Simulation summary

According to DFT (PBEsol), Ga2NP [P-6m2] (remark: doubtful: it includes the strain energy of another functional's geometry) has a formation energy of 0.36 eV per atom.
At the PW91 level, a nanosheet of HfSnSSe₃ shows a calculated band gap of 0.00 eV.
At the DFT (PBE) level, YLa₃O₆ [R3̄, #148] shows a volume of 17.7 Å³ per atom.
At the DFT (PBEsol) level, antifluorite SnMg₂ [Fm3̄m, #225] shows a lowest optical phonon at the zone centre (negative if imaginary) of 192.4 cm⁻¹.
At the DFT (PBE) level, ordered Na₀.₅Li₀.₅AlO₂ [Pc, #7] ((100) plane strained biaxially by -2%) shows a mean electron effective mass of 0.45 electron masses.
According to SevenNet-l3i5+D3(BJ) (machine-learned potential), PtZrS₄ [P2/m, #10] has a formation energy of -0.99 eV per atom.
According to DFT (PBEsol), Hg₃SeTe₂ [P3̄m1, #164] has a density of 10.10 g/cm³, a mean distance to the nearest neighbour of 2.925 Å, a lattice constant a of 4.169 Å, a lattice constant c of 10.23 Å and a mean distance from the Hg site to its 6 nearest neighbours of 2.951 Å.
According to r2SCAN meta-GGA, GaB₄As₅ [Cm, #8] has a formation energy of -0.07 eV per atom.
At the GW (G₀W₀@PBE) level, PtS₂ [P6₃mc, #186] (constrained to the SnS₂ lattice) shows a calculated smallest direct gap of 1.918 eV.
At the r2SCAN meta-GGA level, a nanosheet of ZnO shows an ionization potential of 4.21 eV.
According to DFT (PBEsol), NbSrO₃ [P4/mbm, #127] (+1.6% strain along [001], no Poisson relaxation) has a density of states within about 0.2 eV of the Fermi level of 0.253 states/eV per atom.
According to DFT (PBE), RuHfSr₂O₆ [I4/m, #87] (-2.4% strain applied along the [110] axis) has a lattice constant c of 8.186 Å, a density of 7.062 g/cm³, a mean distance to the nearest neighbour of 2.121 Å, a shortest distance from O to its first shell of neighbours of 1.959 Å, a longest distance from O to its first shell of neighbours of 2.076 Å and a mean transverse strain of 0.485 %.
According to DFT (PBE), ordered W₀.₂Mo₀.₈ [Fmmm, #69] ((001) plane strained biaxially by +1%) has a longest distance from W to its first shell of neighbours of 2.772 Å and a strain normal to the (001) plane of -0.867 %.
At the AM05 level, InAgSb₂ [C2/m, #12] shows a density of states within about 0.2 eV of the Fermi level of 0.444 states/eV per atom and a mean Fermi velocity of 10.27 10⁵ m/s.
According to SCAN, bct Sn [I4/mmm, #139] (-1.2% strain applied along the [100] axis) has a density of states within about 0.2 eV of the Fermi level of 0.513 states/eV per atom, a mean Fermi velocity of 15.78 10⁵ m/s, an energy relative to the unstrained cell of 0.360 meV/atom and a uniaxial stress, positive in tension of -0.492 GPa.
According to PET-MAD-S 1.6 (machine-learned potential), BaIn2P2 [P63/mmc] has an elastic constant C44 of 30.83 GPa, a Poisson's ratio (Hill average) of 0.246, a longitudinal speed of sound in a polycrystal of 4.300 km/s, a transverse speed of sound in a polycrystal of 2.494 km/s and an elastic Debye temperature of 271.0 K.